Q: What does r²SCAN give for a Zn atom (neighbours O at 1.88 and 1.98 Å; H at 1.69 Å; nearest metal In at 2.66 Å; 1.69 Å from the defect) at an O vacancy holding one H (charge -1; as H on metal; the missing O was bonded to 2 In and 1 Zn; nearest metals Zn at 1.8 Å, In at 2.3 Å, In at 2.3 Å, Ga at 3.2 Å and Ga at 3.7 Å) in low-density amorphous InGaZnO<sub>4</sub> (4.75 g/cm³) (remark: not checked against measurements; a learned potential made the glass; metals trap two of the electrons, and in HSE06 such forms are almost never as stable as charge +1; without the cell's charged background, about 0.2 eV higher per unit of positive charge; with the core hole its sign may differ)?
A: The initial-state Zn 1s core-level binding energy shift relative to the Zn average in the defect-free film is 1.01 eV and the Zn 1s binding energy shift in the initial-state approximation, relative to the same atom without the defect is 0.47 eV.